{"formula": "LaAgO2", "sg": "P63/mmc", "xc": "HSE06 hybrid DFT", "calculated energy gap [eV]": 2.63}
{"formula": "Al4Sc3Ge2", "sg": "P-62m", "xc": "r2SCAN meta-GGA", "atomic volume [Å3/atom]": 17.9}
{"formula": "PbCaAgLiBr6", "sg": "R3", "xc": "HSE06 hybrid DFT", "remark": "doubtful: it includes the strain energy of another functional's geometry", "excess enthalpy over a mechanical mixture of R3 Li2CaPbBr6 and R3 Ag2CaPbBr6 [meV atom⁻¹]": 2.083}
{"formula": "Sn2In2STe4", "sg": "P-3m1", "xc": "r²SCAN+rVV10", "lowest zone-centre optic mode frequency (negative when imaginary) [1/cm]": -50.64}
{"formula": "MgLi2GeTe4", "sg": "I-4", "xc": "CHGNet 0.3.0 (machine-learned potential)", "atomic volume [Å3/atom]": 31.1}
{"formula": "NbRb2CsSe3Te", "sg": "Cm", "xc": "HISS", "lowest zone-centre optic mode frequency (negative when imaginary) [1/cm]": 29.13}
{"formula": "Bi2CuF8", "sg": "C2/m", "xc": "DFT (PBEsol)", "calculated energy gap [eV]": 0.18}
{"formula": "Zn4TeSeCl4", "sg": "C2/m", "xc": "r²SCAN+rVV10", "electronic density of states near the Fermi level (within about 0.4 eV) [states/eV per atom]": 0.072}
{"formula": "RbScS2O8", "sg": "P-3m1", "experiment": "RbScS2O8 (phase not stated): refractive index 1.55 (single crystal, at 589 nm, greatest principal value)", "xc": "DFT (PBEsol)", "lowest zone-centre optic mode frequency (negative when imaginary) [1/cm]": -74.91, "average ε∞": 2.639, "polarization-averaged long-wavelength refractive index": 1.625, "signed birefringence (nε − nω)": -0.056}
{"formula": "Ag4PdSr", "sg": "P-6m2", "xc": "HISS+SOC", "atomic volume [Å3/atom]": 21.4}
{"formula": "In3Sr", "sg": "R-3m", "xc": "vdW-DF-cx", "remark": "doubtful: it relaxed to a cell whose proportions differ from the given one's by over 8%", "lowest zone-centre optic mode frequency (negative when imaginary) [1/cm]": 57.89}
{"formula": "PbThRb2SeS3", "sg": "Pm", "xc": "r²SCAN+SOC", "calculated energy gap [eV]": 2.19}